First-principles data

HSE06 gives oxygen vacancy (V_O) close to the interface between amorphous La2O3 and amorphous HfO2 (at a depth of 5.7 Å in amorphous La2O3 from interface 1, 4-fold coordinated by La) (remark: one site in one model; the glass itself may hold the carrier; includes a wider rearrangement of the stack; not converged with the cell's size; this method missed its lab check; includes rebonding) an unrelaxed trap level (-2 → -1, initial-state geometry) above the valence band top of amorphous La2O3 of 3.95 eV, a relaxation energy after the vertical transition from charge -2 to -1 of 0.43 eV and an offset ΔQ of the potential energy minima in the configuration coordinate diagram, -1/-2 of 9.3 amu^½ Å.